Simulation summary

[WC] Sn2ZrTiO6 (R3m) (remark: doubtful: it includes the strain energy of another functional's geometry): energy difference ΔE with respect to the Pmm2 phase = -15.99 meV/atom
[MACE-MPA-0 (machine-learned potential)] B2 CoFe (Pm-3m): energy difference ΔE with respect to the Pmm2 phase = -55.78 meV/atom
[PBE+U] O6Sr2TiZr (P4mm) (remark: doubtful: it includes the strain energy of another functional's geometry): energy difference ΔE with respect to the Pmm2 phase = 0.39 meV/atom
[SevenNet-0 (machine-learned potential)] ordered PbS0.5Se0.5 (R-3m): energy difference ΔE with respect to the Pmm2 phase = -7.96 meV/atom
[GGA-PBEsol] Pb2ZrTiO6 (R3m): energy difference ΔE with respect to the Pmm2 phase = -3.23 meV/atom
[MACE-MPA-0+D3(BJ) (machine-learned potential)] Pb2ZrHfO6 (P4mm): energy difference ΔE with respect to the Pmm2 phase = -0.30 meV/atom
[RPBE] O6Pb2SnTi (P4mm) (remark: doubtful: it includes the strain energy of another functional's geometry): energy difference ΔE with respect to the Pmm2 phase = -9.62 meV/atom
[GGA-PBEsol] AlCo (Pmm2), initial symmetry Pm (remark: doubtful: it includes the strain energy of another functional's geometry): energy difference ΔE with respect to the Pmm2 phase = 0.11 meV/atom
[MACE-MPA-0+D3(BJ) (machine-learned potential)] O5Ta2 (I4/mmm) (remark: doubtful): energy difference ΔE with respect to the Pmm2 phase = 151.5 meV/atom
[GGA-PBE] Al3Ir (Pm-3m) (remark: doubtful: it includes the strain energy of another functional's geometry): energy difference ΔE with respect to the Pmm2 phase = -32.97 meV/atom
[rVV10] Pb2SnTiS6 (Fm-3m): energy difference ΔE with respect to the Pmm2 phase = 189.8 meV/atom
[GGA-PBEsol] Nb2O5 (I4/mmm): energy difference ΔE with respect to the Pmm2 phase = 96.19 meV/atom
[rSCAN] N2NbTi (P4/mmm) (remark: doubtful: it includes the strain energy of another functional's geometry): energy difference ΔE with respect to the Pmm2 phase = -90.92 meV/atom
[GGA-PBEsol] O6Pb2SnZr (P4mm) (remark: doubtful: it includes the strain energy of another functional's geometry): energy difference ΔE with respect to the Pmm2 phase = -6.21 meV/atom
[non-SCC DFTB (tight binding)] zinc-blende CSi (remark: doubtful: it includes the strain energy of another functional's geometry): energy difference ΔE with respect to the Pmm2 phase = -1001 meV/atom